At the r2SCAN+rVV10 level, Lu2RhCl2 (P-3m1) shows a maximum atomic magnetic moment μ_max of 0.04 μB, a magnetization of 0.03 T and an abs((N_↑ − N_↓)/(N_↑ + N_↓)) at EF of 19 %.
According to DFT-r2SCAN, Pd5GaSn2 (I4/mcm) has a total magnetic moment per atom of 0.00 Bohr magnetons per atom.
According to DFT-r2SCAN, LuZrO3F (P21) has a cell volume per atom of 12.4 Å3/atom.
According to vdW-DF-cx, TmPtOS2Cl (P-3m1) has a cell volume per atom of 17.9 Å3/atom.